trigonal SnPbSSe (P3m1, No. 156) (4/4 superlattice) was studied in vdW-DF-cx, where its computed bandgap equals 0.0 eV. rhombohedral In2AlGaO6 (R3, No. 146) (1/1 superlattice) was studied in PBE, where its electron effective mass equals 0.22 m_0. A two-dimensional (2D) nanosheet of In2Te3 (bilayer, 180° twist, Te on top of Te) was studied in LDA, where its mean density of states in a window of roughly ±0.2 eV centred on EF equals 0.473 states/eV per atom. TaNbN2 (Imm2) (1 + 1 superlattice) was studied in PBEsol, where its electron effective mass equals 0.45 m_0. La2Pt4AlGeSi2 (P21/m) (2 + 2 superlattice) was studied in PBE, where its mean interatomic distance between germanium and its 5 nearest neighbouring atoms equals 2.569 Å and its mean interatomic distance between aluminum and its 5 nearest neighbouring atoms equals 2.538 Å. Hf2S2TeSe (P3m1) (1 + 1 superlattice) was studied in HSE06, where its computed bandgap equals 0.0 eV. hexagonal NbAl5 (P6322, No. 182) was studied in PBE, where its computed bandgap equals 0.0 eV. Within PBE+D3(BJ), a sheet of MoSeTe (remark: doubtful) is found to have an EA of 3.4 eV. orthorhombic Ni2PtSi (Pmm2, No. 25) was studied in PBEsol (remark: doubtful: it includes the strain energy of another functional's geometry), where its formation energy equals -0.4 eV/atom. cubic Sn (Fm-3m, No. 225) was studied in PBEsol (remark: doubtful), where its mean density of states in a window of roughly ±0.4 eV centred on EF equals 0.527 states/eV per atom. A two-dimensional (2D) nanosheet of BiSbSeTe2 (bilayer, 0° twist, Te atop Bi) was studied in LDA, where its computed minimum direct band gap equals 0.490 eV. tetragonal AlAsS2Se2 (P-4, No. 81) was studied in LDA, where its directional harmonic mean hole mass ⟨1/mh*⟩⁻¹ equals 0.625 m_0. Within PBE, cubic ZrRu3C (Pm-3m, No. 221) is found to have an a-axis length of 4.090 Å, a mass density of 9.864 g cm⁻³, a ⟨dNN⟩ of 2.214 Å and a mean interatomic distance between zirconium and its 12 nearest neighbouring atoms of 2.892 Å. Within rSCAN, a sheet of NbSSe is found to have a mean density of states in a window of roughly ±0.2 eV centred on EF of 0.886 states/eV per atom. A two-dimensional (2D) nanosheet of PbCl2 (bilayer, 0° twist, Cl atop Cl) was studied in HSE06@PBE, where its IP equals 8.1 eV. Within revTPSS, hexagonal HfWN2 (P-6m2, No. 187) is found to have a mean density of states in a window of roughly ±0.4 eV centred on EF of 0.191 states/eV per atom.